| Crystal | Space group | Theory | Result |
|---|---|---|---|
| KNaRuF₆ | P3̄1c, No. 163 | r²SCAN | mean Bader charge (K) 0.92 e; mean Bader charge (Na) 0.91 e; mean Bader charge (Ru) 2.20 e; mean Bader charge (F) -0.67 e |
| TiTaCo | Fmmm, No. 69 | r²SCAN | site moments (Ti) 0.24 μB; site moments (Ta) -0.07 μB; site moments (Co) -0.04 μB |
| Ti₆FeAl₂ | P6̄2m, No. 189 | r²SCAN | nearest neighbours (Ti–Fe) 2.41 Å; nearest neighbours (Ti–Al) 2.76 Å |
| TlGeBr₂Cl | Cm, No. 8 | r2SCAN+rVV10 | field gradient Vzz (Br) 25.0 ×10²¹ V/m²; field gradient's asymmetry (Br) 0.11; quadrupole coupling size (Br) 187 MHz; highest NQR line (Br) 93.6 MHz; field gradient Vzz (Cl) 12.7 ×10²¹ V/m²; field gradient's asymmetry (Cl) 0.19 |
| HfIrSn | P6̄2m, No. 189 | r²SCAN | interband ε2 (0.5 eV) 1.1; interband ε2 (0.75 eV) 6.7; interband ε2 (1 eV) 14; interband ε2 (1.25 eV) 13; interband ε2 (1.5 eV) 20; interband ε2 (2 eV) 18 |
| Sc₂PtIn | P4/mmm, No. 123 | r²SCAN | electrons per atom (filled shells, Sc 3d) 1.8; band centre from the Fermi level (filled shells, Sc 3d) -2.49 eV; electrons per atom (filled shells, Pt 5d) 9.0; band centre from the Fermi level (filled shells, Pt 5d) -3.93 eV; electrons per atom (filled shells, In 5s) 1.2; band centre from the Fermi level (filled shells, In 5s) -5.98 eV |
| LaZn₃Ti₄O₁₂ | Im3̄, No. 204 | r2SCAN+U | permittivity at 633 nm (ε1) 5.2; permittivity at 633 nm (ε2) 0.03 |
| SrNbRuAs₂ | I4̄m2, No. 119 | r²SCAN | mean Bader charge (Sr) 1.45 e; mean Bader charge (Nb) 1.24 e; mean Bader charge (Ru) -0.48 e; mean Bader charge (As) -1.11 e |